First-principles data

gaseous Co(MeCp)(CO)2, name: dicarbonyl(methylcyclopentadienyl)cobalt
functional: ωB97X-D3(BJ)
Hirshfeld charge on the Co atom: -0.01 e
Hirshfeld charge on the methylcyclopentadienyl ligand: 0.06 e
Hirshfeld charge on each carbonyl ligand: -0.03 e

gaseous CoCp⁺, quartet, cation of: (cyclopentadienyl)cobalt
functional: ωB97X-D3(BJ)
Hirshfeld charge on the Co atom: 0.71 e
Hirshfeld charge on the cyclopentadienyl ligand: 0.29 e
Hirshfeld spin population on the Co atom: 2.53
Hirshfeld spin population on the cyclopentadienyl ligand: 0.47

gaseous CoI3⁺, quartet, rearranged, cation of: cobalt triiodide
functional: ωB97X-D3(BJ)
Hirshfeld charge on the Co atom: 0.28 e
least positive Hirshfeld charge on one I atom: 0.05 e
most positive Hirshfeld charge on one I atom: 0.34 e
Hirshfeld spin population on the Co atom: 2.52
lowest Hirshfeld spin population on one I atom: 0.07
highest Hirshfeld spin population on one I atom: 0.34

gaseous CoI⁻, quartet, anion of: cobalt monoiodide
functional: ωB97X-D3(BJ)
remark: a ground state's spin is unsure
Hirshfeld charge on the Co atom: -0.48 e
Hirshfeld charge on the I atom: -0.52 e
Hirshfeld spin population on the Co atom: 2.89
Hirshfeld spin population on the I atom: 0.11

gaseous CoBr3⁻, quartet, anion of: cobalt tribromide
functional: ωB97X-D3(BJ)
Hirshfeld charge on the Co atom: 0.22 e
Hirshfeld charge on each Br atom: -0.41 e
Hirshfeld spin population on the Co atom: 2.68
Hirshfeld spin population on each Br atom: 0.11

gaseous CoF2(OH)⁺, sextet, cation of: difluoro(hydroxo)cobalt
functional: ωB97X-D3(BJ)
remark: a ground state's spin is unsure
Hirshfeld charge on the Co atom: 0.93 e
Hirshfeld charge on each F atom: -0.14 e
Hirshfeld charge on the hydroxo ligand: 0.34 e
Hirshfeld spin population on the Co atom: 3.21
Hirshfeld spin population on each F atom: 0.37
Hirshfeld spin population on the hydroxo ligand: 1.04

gaseous CoOBr⁺, quartet, rearranged, cation of: bromooxocobalt
functional: ωB97X-D3(BJ)
Hirshfeld charge on the Co atom: 0.88 e
Hirshfeld charge on the O atom: -0.20 e
Hirshfeld charge on the Br atom: 0.33 e
Hirshfeld spin population on the Co atom: 2.55
Hirshfeld spin population on the O atom: 0.28
Hirshfeld spin population on the Br atom: 0.17

gaseous Co(EtCp)⁺, quartet, cation of: (ethylcyclopentadienyl)cobalt
functional: ωB97X-D3(BJ)
Hirshfeld charge on the Co atom: 0.60 e
Hirshfeld charge on the ethylcyclopentadienyl ligand: 0.40 e
Hirshfeld spin population on the Co atom: 2.48
Hirshfeld spin population on the ethylcyclopentadienyl ligand: 0.52